Computed values

fcc Ti by r²SCAN -> DOS within ~0.2 eV of EF 1.570 states/eV per atom, average Fermi velocity 3.471 10⁵ m/s, polycrystalline shear modulus in the Voigt-Reuss-Hill approximation 39.72 GPa, polycrystalline Young's modulus (Hill) 106.6 GPa, elastic stiffness c11 136.3 GPa, elastic stiffness c12 100.2 GPa; vs lab value: Ti (P63/mmc): shear modulus = 43.8 GPa (293 K); Ti (α, hcp, P63/mmc): Young's modulus = 116 GPa (annealed)
Ru (space group Fm-3m) by WC -> DOS within ~0.2 eV of EF 1.051 states/eV per atom, average Fermi velocity 6.949 10⁵ m/s
monoclinic Zr₂TiPtSi₄ (space group Pm), biaxially strained by -2% in the (001) plane by optB88-vdW -> DOS within ~0.2 eV of EF 0.476 states/eV per atom
Sn2CdIn (space group Fm-3m) by GGA-PBEsol -> DOS within ~0.2 eV of EF 0.557 states/eV per atom
orthorhombic ordered Si₁.₅Ge₀.₅C (space group Imm2) by PBE+D3 -> DOS within ~0.2 eV of EF 0.131 states/eV per atom
orthorhombic TiNbCu₄ (space group Amm2) by LDA (VWN) -> DOS within ~0.2 eV of EF 0.659 states/eV per atom
hexagonal TaNb₂CN₂ (space group P6̄m2) by GGA-PBEsol -> DOS within ~0.2 eV of EF 0.399 states/eV per atom
monoclinic PdCo₃GeSi₃ (space group Pm) by LAK -> DOS within ~0.2 eV of EF 0.262 states/eV per atom
PtNi3Si4 (space group Pm), +1.2% biaxial strain in the (010) plane by GGA-PBE -> DOS within ~0.2 eV of EF 0.298 states/eV per atom, elastic strain energy 2.195 meV per atom, mean in-plane stress σ∥ (positive = tensile) 2.366 GPa
RuCu2Al (space group R-3m), on the lattice of AgCu2Al by PW91 -> DOS within ~0.2 eV of EF 0.674 states/eV per atom
rhombohedral GaSbSTe₂ (space group R3m) by GGA-PBEsol -> DOS within ~0.2 eV of EF 0.528 states/eV per atom
tetragonal Ir₂CoNiAl₄ (space group P4/mmm) by r²SCAN -> DOS within ~0.2 eV of EF 0.333 states/eV per atom, electron spin polarization in an energy window around EF 32.03 %, largest local spin magnetic moment μ_spin 0.911 μB
tetragonal Ca₂CuFeO₄ (space group P4/mmm), biaxially strained by +1.2% in the (001) plane by GGA-PBEsol -> DOS within ~0.2 eV of EF 0.423 states/eV per atom, electron spin polarization in an energy window around EF -60.66 %, largest local spin magnetic moment μ_spin 2.812 μB, elastic strain energy 2.988 meV per atom, mean in-plane stress σ∥ (positive = tensile) 3.883 GPa
cubic Fe₃AlH (space group Pm3̄m), -0.8% uniaxial deformation along [110] by LDA -> DOS within ~0.2 eV of EF 0.986 states/eV per atom, electron spin polarization in an energy window around EF -57.50 %, largest local spin magnetic moment μ_spin 1.980 μB
TaNb3As2N2 (space group Cm) by r²SCAN+rVV10 -> DOS within ~0.2 eV of EF 0.158 states/eV per atom
trigonal Ge₂SbGaTe₅ (space group P3m1), (0001) biaxial strain, ε∥ = +1.6%, ε⊥ = 0 by GGA-PBE -> DOS within ~0.2 eV of EF 0.252 states/eV per atom
monoclinic IrPt₃Si₄ (space group Pm), -3% uniaxial deformation along [001] by GGA-PBEsol -> DOS within ~0.2 eV of EF 0.215 states/eV per atom, elastic strain energy 9.626 meV per atom, uniaxial stress (+ tensile, − compressive) -6.855 GPa
rhombohedral InAlPBi (space group R3m), biaxially strained by -3% in the (0001) plane by r²SCAN (remark: doubtful) -> DOS within ~0.2 eV of EF 0.015 states/eV per atom
cubic WP (space group Fm3̄m) by GGA-PBEsol -> DOS within ~0.2 eV of EF 1.005 states/eV per atom, average Fermi velocity 5.664 10⁵ m/s, energy relative to the WC-type phase 827.8 meV per atom
rhombohedral CoNiSi₄ (space group R3̄m), +1.5% uniaxial deformation along [0001] by r²SCAN -> DOS within ~0.2 eV of EF 0.171 states/eV per atom
tetragonal MoGeSi (space group I4mm), biaxially strained by +1.2% in the (110) plane by GGA-PBE -> DOS within ~0.2 eV of EF 0.143 states/eV per atom
rhombohedral CaHfAs₂ (space group R3̄m), biaxially strained by +1% in the (0001) plane by RPBE -> DOS within ~0.2 eV of EF 0.148 states/eV per atom
trigonal MoRhIr₂ (space group P3m1) by LDA (VWN) -> DOS within ~0.2 eV of EF 0.902 states/eV per atom, average Fermi velocity 4.491 10⁵ m/s
tetragonal CdSnS₂ (space group P4mm) by GGA-PBEsol (remark: doubtful) -> DOS within ~0.2 eV of EF 0.132 states/eV per atom